{"formula": "amorphous InGaZnO4 quenched at 3 K/ps", "case": "O atom (bonded to 3 In and 1 Zn at 1.97 to 2.45 Å), pristine, quenched model 8", "xc": "LAK on r2SCAN geometries", "remark": "such values missed their lab check; a learned potential made the glass; the sign means little, as η is near 1", "quadrupole coupling C_Q of ¹⁷O [MHz]": 1.62}